Computed values

- KBaGeNbO6 [F-43m]: DD-r2SCANH with spin-orbit coupling computed band gap 5.12 eV
- CeS₄Sr₂ [Pbam]: HSE06, with r2SCAN's spin-orbit correction computed band gap in the photodiode 2.17 eV
- CdSn2TeO8 [C2/m]: DFT (r2SCAN) density 6.78 g/cm³, cohesive energy 4.22 eV/atom
- BeGeN₂ [P-4m2], carriers: holes: a model fitted to full electron-phonon transport (PBEsol, on bands fitted to HSE06's, with spin-orbit coupling) best power factor with holes, as a mean over directions, by a model fitted to full matrix elements 22 μW/(cm K²)
- CuSc6S8 [Fm-3m]: r2SCAN, for the best-conducting or the mean polarisation (remark: above a zero of ε1 at 1.36 eV that is too damped to count) energy of the lowest plasmon for the best-conducting or the mean polarisation 11.53 eV
- MgFe2As2 [P-4m2], (102) surface: DFT (r2SCAN) (remark: may be polar) surface energy 0.71 J/m2
- Mg2ZnN2 [R-3m]: DFT (r2SCAN) bulk modulus 104 GPa
- AgBaP₃ [P2₁2₁2₁]: DFT (r2SCAN) density 4.79 g/cm³, energy above competing phases 77 meV/atom, cohesive energy 3.61 eV/atom